Computed values

1. GaSb (F-43m), Ga knock-on, 11.9 eV PKA bonded to 4 Sb, 144-atom supercell, 0 K, recoil along [1 1 0.17], 28° from the direction to a bonded neighbor, impact parameter 0.5 Å relative to the Ga atom 4.3 Å ahead, single trajectory: r2SCAN molecular dynamics number of vacant Ga sites left 1, number of vacant Sb sites left 0.00, number of atoms left out of place (interstitial, shifted or on another element's site) 3, number of atoms that took a like atom's site 0.00, final distance of the struck atom from its site 5.1 Å